Relaxed structures from a DFT study of Ta on Mo's site at the ⟨100⟩ edge dislocation in Mo (Im-3m)

They can include metastable forms and reference structures, such as a clean host or a free molecule. Learned potentials proposed many of the starting structures, and made any amorphous part.

The defect in the dipole's cell (Mo587Ta), relaxed in PBEsol with the first 386 atoms held:
588
Lattice="33.1361 0 0 0.0801 30.9729 2.2131 0 0 8.8525" pbc="T T T"
Mo 2.434 0.115 2.214
Mo 5.752 0.269 2.214
Mo 12.323 0.321 2.215
Mo 9.05 0.395 2.215
Mo 0.67 2.172 2.214
Mo 3.99 2.324 2.214
Mo 14.122 2.3 2.215
Mo 7.349 2.524 2.214
Mo 10.694 2.629 2.215
Mo 28.83 4.128 2.214
Mo 15.973 4.303 2.215
Mo 32.056 4.253 2.214
Mo 2.166 4.386 2.214
Mo 5.458 4.538 2.214
Mo 12.685 4.525 2.216
Mo 8.857 4.796 2.215
Mo 24.039 6.228 2.215
Mo 20.884 6.273 2.215
Mo 27.196 6.273 2.215
Mo 17.724 6.394 2.215
Mo 30.359 6.372 2.214
Mo 0.39 6.494 2.215
Mo 3.573 6.622 2.215
Mo 11.289 6.626 2.218
Mo 14.548 6.554 2.215
Mo 6.757 6.777 2.215
Mo 19.416 8.543 2.215
Mo 22.511 8.459 2.215
Mo 25.614 8.457 2.215
Mo 28.721 8.528 2.214
Mo 31.82 8.642 2.214
Mo 16.344 8.687 2.215
Mo 1.76 8.773 2.214
Mo 13.34 8.846 2.216
Mo 4.787 8.926 2.214
Mo 7.712 9.121 2.216
Mo 10.466 9.086 2.216
Mo 21.018 10.728 2.215
Mo 24.078 10.677 2.214
Mo 27.144 10.715 2.214
Mo 30.202 10.817 2.214
Mo 17.98 10.856 2.215
Mo 0.104 10.951 2.214
Mo 14.979 11.032 2.215
Mo 3.113 11.105 2.214
Mo 12.019 11.245 2.215
Mo 6.087 11.284 2.215
Mo 9.059 11.44 2.216
Mo 22.566 12.93 2.214
Mo 25.606 12.921 2.214
Mo 19.54 13.039 2.215
Mo 28.644 13.005 2.214
Mo 31.664 13.139 2.214
Mo 16.539 13.212 2.215
Mo 1.531 13.295 2.214
Mo 13.554 13.409 2.215
Mo 4.524 13.46 2.214
Mo 7.526 13.598 2.215
Mo 10.556 13.59 2.215
Mo 24.084 15.144 2.214
Mo 21.055 15.217 2.214
Mo 27.115 15.193 2.214
Mo 30.127 15.33 2.214
Mo 18.055 15.391 2.215
Mo 33.128 15.487 2.214
Mo 2.993 15.645 2.214
Mo 15.066 15.583 2.214
Mo 6.005 15.781 2.215
Mo 9.036 15.83 2.215
Mo 12.066 15.757 2.214
Mo 31.589 17.68 2.214
Mo 1.456 17.835 2.215
Mo 13.58 17.935 2.214
Mo 4.477 17.969 2.215
Mo 10.555 18.044 2.214
Mo 7.514 18.054 2.215
Mo 33.016 20.023 2.215
Mo 2.918 20.157 2.215
Mo 12.102 20.246 2.214
Mo 5.977 20.26 2.215
Mo 9.043 20.297 2.214
Mo 1.3 22.333 2.214
Mo 4.4 22.446 2.214
Mo 7.506 22.517 2.214
Mo 10.61 22.515 2.213
Mo 2.761 24.602 2.214
Mo 5.925 24.702 2.214
Mo 9.081 24.747 2.214
Mo 1.064 26.721 2.214
Mo 4.29 26.847 2.214
Mo 7.504 26.938 2.214
Mo 10.705 26.945 2.214
Mo 2.599 28.945 2.214
Mo 5.874 29.08 2.214
Mo 9.124 29.161 2.214
Mo 0.778 0.038 4.427
Mo 4.091 0.192 4.427
Mo 7.407 0.346 4.428
Mo 10.68 0.395 4.428
Mo 32.161 2.1 4.427
Mo 2.322 2.247 4.427
Mo 5.661 2.414 4.427
Mo 12.339 2.514 4.428
Mo 9 2.595 4.428
Mo 30.44 4.188 4.428
Mo 0.538 4.319 4.428
Mo 14.342 4.405 4.428
Mo 3.791 4.456 4.427
Mo 7.144 4.661 4.428
Mo 10.455 4.899 4.429
Mo 22.459 6.238 4.428
Mo 25.615 6.241 4.428
Mo 19.301 6.326 4.428
Mo 28.774 6.317 4.427
Mo 31.938 6.432 4.428
Mo 16.128 6.475 4.428
Mo 1.97 6.557 4.427
Mo 12.932 6.615 4.43
Mo 5.148 6.69 4.428
Mo 8.415 6.878 4.427
Mo 24.06 8.447 4.428
Mo 20.96 8.493 4.428
Mo 27.167 8.486 4.428
Mo 17.872 8.609 4.428
Mo 30.271 8.582 4.427
Mo 0.225 8.705 4.427
Mo 3.281 8.844 4.428
Mo 14.824 8.769 4.429
Mo 11.86 8.926 4.429
Mo 6.259 9.002 4.428
Mo 9.098 9.301 4.43
Mo 22.546 10.692 4.428
Mo 25.611 10.685 4.427
Mo 19.496 10.786 4.428
Mo 28.675 10.76 4.427
Mo 16.474 10.94 4.428
Mo 31.725 10.88 4.427
Mo 1.613 11.026 4.427
Mo 13.495 11.123 4.428
Mo 4.602 11.191 4.428
Mo 7.555 11.398 4.428
Mo 10.557 11.389 4.429
Mo 24.086 12.912 4.427
Mo 21.05 12.973 4.428
Mo 27.127 12.953 4.427
Mo 18.036 13.118 4.428
Mo 30.156 13.068 4.427
Mo 0.031 13.216 4.427
Mo 15.046 13.31 4.428
Mo 3.028 13.378 4.427
Mo 6.022 13.54 4.428
Mo 12.062 13.508 4.428
Mo 9.043 13.622 4.428
Mo 22.567 15.163 4.427
Mo 25.603 15.153 4.427
Mo 19.554 15.298 4.428
Mo 28.623 15.259 4.427
Mo 31.628 15.407 4.428
Mo 16.56 15.487 4.427
Mo 1.492 15.567 4.427
Mo 4.498 15.715 4.428
Mo 13.567 15.676 4.427
Mo 7.518 15.821 4.428
Mo 10.553 15.811 4.428
Mo 30.093 17.596 4.428
Mo 33.089 17.759 4.428
Mo 2.965 17.906 4.428
Mo 15.084 17.856 4.427
Mo 5.994 18.022 4.428
Mo 12.071 18.002 4.427
Mo 9.035 18.062 4.428
Mo 31.508 19.949 4.428
Mo 1.396 20.094 4.428
Mo 4.446 20.214 4.428
Mo 7.51 20.289 4.427
Mo 10.575 20.283 4.427
Mo 32.895 22.269 4.428
Mo 2.85 22.392 4.428
Mo 5.954 22.488 4.427
Mo 9.06 22.527 4.427
Mo 12.161 22.481 4.427
Mo 1.182 24.542 4.427
Mo 4.346 24.657 4.427
Mo 7.506 24.734 4.427
Mo 10.661 24.736 4.427
Mo 2.68 26.786 4.427
Mo 5.898 26.898 4.427
Mo 9.107 26.956 4.427
Mo 0.96 28.874 4.427
Mo 4.24 29.016 4.427
Mo 7.503 29.132 4.427
Mo 10.745 29.151 4.428
Mo 32.342 30.936 4.427
Mo 2.434 0.115 6.641
Mo 5.753 0.269 6.64
Mo 12.323 0.321 6.641
Mo 9.05 0.395 6.641
Mo 0.67 2.172 6.641
Mo 3.99 2.324 6.64
Mo 14.122 2.3 6.641
Mo 7.349 2.524 6.641
Mo 10.694 2.629 6.641
Mo 28.83 4.128 6.641
Mo 15.973 4.303 6.641
Mo 32.056 4.253 6.641
Mo 2.166 4.386 6.641
Mo 5.458 4.538 6.64
Mo 12.685 4.525 6.642
Mo 8.857 4.797 6.641
Mo 24.039 6.228 6.641
Mo 20.884 6.273 6.641
Mo 27.196 6.273 6.641
Mo 17.724 6.394 6.641
Mo 30.359 6.372 6.64
Mo 0.39 6.494 6.641
Mo 3.573 6.622 6.641
Mo 11.289 6.626 6.643
Mo 14.548 6.554 6.642
Mo 6.757 6.777 6.641
Mo 19.416 8.543 6.641
Mo 22.511 8.459 6.641
Mo 25.614 8.457 6.641
Mo 28.721 8.528 6.641
Mo 31.82 8.642 6.64
Mo 16.344 8.687 6.642
Mo 1.76 8.773 6.64
Mo 13.34 8.846 6.643
Mo 4.787 8.926 6.641
Mo 7.712 9.121 6.642
Mo 10.466 9.086 6.643
Mo 21.018 10.728 6.641
Mo 24.078 10.677 6.641
Mo 27.144 10.715 6.64
Mo 30.202 10.817 6.64
Mo 17.98 10.856 6.641
Mo 0.104 10.951 6.64
Mo 14.979 11.032 6.641
Mo 3.113 11.105 6.64
Mo 12.019 11.245 6.641
Mo 6.087 11.284 6.641
Mo 9.059 11.44 6.642
Mo 22.566 12.93 6.641
Mo 25.606 12.921 6.64
Mo 19.54 13.039 6.641
Mo 28.644 13.005 6.64
Mo 31.664 13.139 6.64
Mo 16.539 13.212 6.641
Mo 1.531 13.295 6.64
Mo 13.554 13.409 6.641
Mo 4.524 13.46 6.64
Mo 7.526 13.598 6.641
Mo 10.556 13.59 6.641
Mo 24.084 15.144 6.64
Mo 21.055 15.217 6.64
Mo 27.115 15.193 6.64
Mo 30.127 15.33 6.64
Mo 18.055 15.391 6.641
Mo 33.128 15.487 6.64
Mo 2.993 15.645 6.641
Mo 15.066 15.583 6.64
Mo 6.005 15.781 6.641
Mo 9.036 15.83 6.641
Mo 12.066 15.757 6.641
Mo 31.589 17.68 6.641
Mo 1.456 17.835 6.641
Mo 13.58 17.935 6.64
Mo 4.477 17.969 6.641
Mo 10.555 18.044 6.64
Mo 7.514 18.054 6.641
Mo 33.016 20.023 6.641
Mo 2.918 20.157 6.641
Mo 12.102 20.246 6.64
Mo 5.977 20.26 6.641
Mo 9.043 20.297 6.64
Mo 1.3 22.333 6.641
Mo 4.4 22.446 6.641
Mo 7.506 22.517 6.64
Mo 10.61 22.515 6.64
Mo 2.761 24.602 6.641
Mo 5.925 24.702 6.64
Mo 9.081 24.747 6.64
Mo 1.064 26.721 6.64
Mo 4.29 26.847 6.64
Mo 7.504 26.938 6.64
Mo 10.705 26.945 6.64
Mo 2.599 28.945 6.64
Mo 5.874 29.08 6.64
Mo 9.124 29.161 6.64
Mo 0.778 0.038 8.854
Mo 4.091 0.192 8.854
Mo 7.407 0.346 8.854
Mo 10.68 0.395 8.855
Mo 32.161 2.1 8.854
Mo 2.322 2.247 8.854
Mo 5.661 2.414 8.854
Mo 12.339 2.514 8.855
Mo 9 2.595 8.855
Mo 30.44 4.188 8.854
Mo 0.538 4.319 8.854
Mo 14.341 4.405 8.855
Mo 3.791 4.456 8.854
Mo 7.144 4.661 8.855
Mo 10.456 4.897 8.856
Mo 22.459 6.238 8.855
Mo 25.615 6.241 8.855
Mo 19.301 6.326 8.855
Mo 28.774 6.317 8.854
Mo 31.938 6.432 8.855
Mo 16.128 6.475 8.855
Mo 1.97 6.557 8.854
Mo 12.932 6.615 8.857
Mo 5.148 6.69 8.855
Mo 8.415 6.878 8.854
Mo 24.06 8.447 8.855
Mo 20.96 8.493 8.855
Mo 27.167 8.486 8.854
Mo 17.872 8.609 8.855
Mo 30.271 8.582 8.854
Mo 0.225 8.705 8.854
Mo 3.281 8.844 8.854
Mo 14.824 8.769 8.856
Mo 11.86 8.926 8.856
Mo 6.259 9.002 8.855
Mo 9.098 9.301 8.856
Mo 22.546 10.692 8.854
Mo 25.611 10.685 8.854
Mo 19.496 10.786 8.855
Mo 28.675 10.76 8.854
Mo 16.474 10.94 8.855
Mo 31.725 10.88 8.854
Mo 1.613 11.026 8.854
Mo 13.495 11.123 8.855
Mo 4.602 11.192 8.854
Mo 7.555 11.398 8.854
Mo 10.557 11.389 8.855
Mo 24.086 12.912 8.854
Mo 21.05 12.973 8.854
Mo 27.127 12.953 8.854
Mo 18.036 13.118 8.855
Mo 30.156 13.068 8.854
Mo 0.031 13.216 8.854
Mo 15.046 13.31 8.855
Mo 3.028 13.378 8.854
Mo 6.022 13.54 8.855
Mo 12.062 13.508 8.855
Mo 9.043 13.622 8.855
Mo 22.567 15.163 8.854
Mo 25.603 15.153 8.854
Mo 19.554 15.298 8.854
Mo 28.623 15.259 8.854
Mo 31.628 15.407 8.854
Mo 16.56 15.487 8.854
Mo 1.492 15.567 8.854
Mo 4.498 15.715 8.855
Mo 13.567 15.676 8.854
Mo 7.518 15.821 8.855
Mo 10.553 15.811 8.854
Mo 30.093 17.596 8.855
Mo 33.089 17.759 8.855
Mo 2.965 17.906 8.854
Mo 15.084 17.856 8.854
Mo 5.994 18.022 8.855
Mo 12.071 18.002 8.854
Mo 9.035 18.062 8.854
Mo 31.508 19.949 8.854
Mo 1.396 20.094 8.855
Mo 4.446 20.214 8.854
Mo 7.51 20.289 8.854
Mo 10.575 20.283 8.854
Mo 32.895 22.269 8.854
Mo 2.85 22.392 8.854
Mo 5.954 22.488 8.854
Mo 9.06 22.527 8.854
Mo 12.161 22.481 8.854
Mo 1.182 24.542 8.854
Mo 4.346 24.657 8.854
Mo 7.506 24.734 8.854
Mo 10.661 24.736 8.853
Mo 2.68 26.786 8.854
Mo 5.898 26.898 8.854
Mo 9.107 26.956 8.854
Mo 0.96 28.874 8.854
Mo 4.24 29.016 8.854
Mo 7.503 29.132 8.854
Mo 10.745 29.151 8.854
Mo 32.342 30.936 8.854
Mo 15.677 0.062 2.215
Mo 23.998 1.82 2.215
Mo 20.754 1.881 2.214
Mo 27.248 1.896 2.215
Mo 30.522 2.029 2.214
Mo 17.469 2.065 2.214
Mo 22.416 4.032 2.215
Mo 25.618 4.037 2.215
Mo 19.205 4.135 2.215
Mo 22.565 17.381 2.214
Mo 25.595 17.375 2.214
Mo 28.597 17.514 2.215
Mo 19.566 17.562 2.213
Mo 16.58 17.761 2.214
Mo 24.063 19.531 2.213
Mo 21.1 19.721 2.213
Mo 27.035 19.691 2.214
Mo 18.138 19.938 2.213
Mo 30.008 19.87 2.215
Mo 15.139 20.118 2.214
Mo 22.654 21.875 2.214
Mo 25.409 21.851 2.218
Mo 28.334 22.048 2.215
Mo 19.776 22.113 2.214
Mo 31.36 22.201 2.215
Mo 16.773 22.285 2.212
Mo 13.704 22.431 2.214
Mo 26.364 24.196 2.213
Mo 18.57 24.414 2.214
Mo 29.547 24.353 2.215
Mo 32.73 24.48 2.214
Mo 15.397 24.58 2.214
Mo 12.237 24.702 2.214
Mo 24.28 26.186 2.23
Mo 20.447 26.442 2.225
Mo 27.666 26.436 2.212
Mo 30.957 26.588 2.214
Mo 17.154 26.67 2.213
Mo 13.917 26.841 2.214
Mo 22.426 28.363 2.221
Mo 25.775 28.455 2.218
Mo 19.006 28.674 2.217
Mo 29.13 28.65 2.214
Mo 32.45 28.802 2.214
Mo 15.655 28.909 2.214
Mo 12.367 29.101 2.214
Mo 24.072 30.59 2.217
Mo 20.796 30.666 2.219
Mo 27.369 30.707 2.214
Mo 17.445 30.911 2.214
Mo 30.687 30.859 2.214
Mo 21.816 24.324 2.26
Mo 13.984 0.195 4.428
Mo 22.376 1.83 4.428
Mo 25.618 1.844 4.429
Mo 19.115 1.963 4.428
Mo 28.882 1.959 4.428
Mo 15.801 2.173 4.428
Mo 24.014 4.021 4.428
Mo 20.81 4.072 4.428
Mo 27.223 4.078 4.427
Mo 17.583 4.216 4.428
Mo 24.078 17.351 4.427
Mo 27.099 17.434 4.427
Mo 21.059 17.463 4.427
Mo 18.074 17.661 4.427
Mo 22.563 19.58 4.426
Mo 25.566 19.576 4.427
Mo 19.622 19.84 4.427
Mo 28.519 19.783 4.427
Mo 16.644 20.032 4.427
Mo 13.623 20.188 4.427
Mo 24.018 21.674 4.426
Mo 21.253 22.025 4.426
Mo 26.862 21.972 4.427
Mo 29.84 22.131 4.428
Mo 18.29 22.198 4.426
Mo 15.246 22.364 4.427
Mo 24.703 24.09 4.428
Mo 20.178 24.34 4.425
Mo 27.971 24.286 4.427
Mo 31.15 24.417 4.428
Mo 16.99 24.497 4.427
Mo 13.819 24.649 4.427
Mo 22.661 26.081 4.427
Mo 25.968 26.314 4.427
Mo 29.325 26.519 4.428
Mo 18.788 26.564 4.426
Mo 32.581 26.655 4.427
Mo 15.541 26.759 4.427
Mo 12.311 26.906 4.427
Mo 24.116 28.394 4.427
Mo 20.781 28.474 4.427
Mo 27.459 28.56 4.428
Mo 30.799 28.727 4.428
Mo 17.323 28.799 4.427
Mo 14.006 29.013 4.428
Mo 22.441 30.594 4.427
Mo 25.716 30.633 4.427
Mo 19.136 30.783 4.427
Mo 29.03 30.782 4.428
Mo 15.679 0.061 6.641
Mo 23.999 1.818 6.641
Mo 20.754 1.878 6.64
Mo 27.25 1.898 6.641
Mo 30.523 2.029 6.641
Mo 17.47 2.065 6.641
Mo 22.416 4.032 6.641
Mo 25.618 4.038 6.641
Mo 19.205 4.135 6.641
Mo 22.565 17.381 6.64
Mo 25.595 17.375 6.641
Mo 28.597 17.514 6.641
Mo 19.566 17.562 6.64
Mo 16.58 17.761 6.64
Mo 24.063 19.531 6.639
Mo 21.1 19.721 6.641
Mo 27.035 19.69 6.641
Mo 18.138 19.938 6.641
Mo 30.008 19.87 6.641
Mo 15.139 20.118 6.64
Mo 22.654 21.875 6.638
Mo 25.409 21.851 6.635
Mo 28.334 22.048 6.64
Mo 19.776 22.113 6.637
Mo 31.36 22.201 6.641
Mo 16.773 22.285 6.641
Mo 13.704 22.431 6.64
Mo 26.364 24.196 6.642
Mo 21.816 24.325 6.59
Mo 18.57 24.415 6.639
Mo 29.547 24.353 6.64
Mo 32.73 24.48 6.64
Mo 15.397 24.58 6.639
Mo 12.237 24.702 6.64
Mo 24.281 26.186 6.624
Mo 20.446 26.442 6.627
Mo 27.666 26.436 6.643
Mo 30.957 26.588 6.641
Mo 17.154 26.67 6.642
Mo 13.917 26.841 6.641
Mo 22.426 28.363 6.634
Mo 25.775 28.455 6.637
Mo 19.006 28.674 6.637
Mo 29.13 28.65 6.641
Mo 32.45 28.802 6.64
Mo 15.654 28.909 6.641
Mo 12.367 29.101 6.641
Mo 24.072 30.59 6.638
Mo 20.795 30.666 6.635
Mo 27.37 30.707 6.641
Mo 17.445 30.911 6.64
Mo 30.687 30.859 6.641
Mo 13.984 0.195 8.854
Mo 22.376 1.83 8.853
Mo 25.619 1.844 8.852
Mo 19.115 1.963 8.853
Mo 28.882 1.959 8.854
Mo 15.8 2.174 8.854
Mo 24.014 4.021 8.854
Mo 20.81 4.072 8.854
Mo 27.223 4.078 8.854
Mo 17.582 4.216 8.854
Mo 24.078 17.351 8.853
Mo 27.099 17.433 8.853
Mo 21.059 17.463 8.853
Mo 18.074 17.662 8.853
Mo 22.565 19.58 8.853
Mo 25.567 19.576 8.854
Mo 19.624 19.846 8.853
Mo 28.52 19.782 8.854
Mo 16.645 20.032 8.853
Mo 13.623 20.188 8.853
Mo 24.026 21.668 8.852
Mo 21.266 22.035 8.852
Mo 26.861 21.976 8.853
Mo 29.839 22.132 8.854
Mo 18.295 22.203 8.852
Mo 15.248 22.366 8.853
Mo 24.732 24.086 8.854
Mo 20.16 24.322 8.851
Mo 27.977 24.284 8.853
Mo 31.152 24.417 8.854
Mo 16.99 24.5 8.853
Mo 13.819 24.649 8.853
Ta 22.53 26.119 8.852
Mo 25.96 26.316 8.853
Mo 29.326 26.518 8.854
Mo 18.812 26.564 8.853
Mo 32.581 26.655 8.853
Mo 15.544 26.759 8.854
Mo 12.312 26.906 8.854
Mo 24.131 28.4 8.854
Mo 20.763 28.493 8.853
Mo 27.463 28.561 8.854
Mo 30.798 28.728 8.854
Mo 17.325 28.798 8.853
Mo 14.006 29.013 8.854
Mo 22.439 30.593 8.853
Mo 25.712 30.626 8.854
Mo 19.137 30.779 8.854
Mo 29.028 30.783 8.854
